First-principles data

At the r2SCAN+rVV10 level, Fm-3m ScSb(100) on R-3m CuFeO2(01-12) (remark: this method failed a lab check: work of separation) shows a work of separation W$_{sep}$ of 1.05 J m⁻².

According to r2SCAN with HSE06 band edges, the Ni$_2$Si/AlGaAs$_2$ (001) interface (remark: this method failed a lab check: a barrier's change between two contacts on one III–V crystal; this method failed a lab check: a barrier's change between two nitrides or other such compounds on Si or Ge) has an n-type SBH of 1.00 eV and a p-type SBH of 0.734 eV.

At the DFT (r2SCAN) level, scheelite-type ZrGeO$_4$ shows a theoretical E$_g$ of 4.6 eV.

According to r2SCAN+rVV10, fcc Ag (110) on monoclinic BiScO$_3$ (010) has a shortest film–substrate distance of 2.21 Å.